Computed values

B at an Ti site in a-TiSi, average over sites by PBEsol on r²SCAN geometries (remark: not checked against measurements; a learned potential made the glass; sites were chosen for an easy hop of the host's atom) -> barrier to hop into a neighbouring Ti vacancy 1.08 eV
Bi at an Ti site in a-TiSi, average over sites by PBEsol on r²SCAN geometries (remark: not checked against measurements; a learned potential made the glass; some hops end in hardly any well; only 2 sites gave a value; sites were chosen for an easy hop of the host's atom) -> barrier to hop into a neighbouring Ti vacancy 0.32 eV
Pt at an Ti site in a-Ti38B25N37, average over sites by r²SCAN (remark: not checked against measurements; a learned potential made the glass; sites were chosen for an easy hop of the host's atom) -> barrier to hop into a neighbouring Ti vacancy 0.87 eV
Pt at an Ti site in a-Ti42Si8N50, average over sites by PBEsol on r²SCAN geometries (remark: not checked against measurements; a learned potential made the glass; some hops don't start from their lowest state; sites were chosen for an easy hop of the host's atom) -> barrier to hop into a neighbouring Ti vacancy 0.76 eV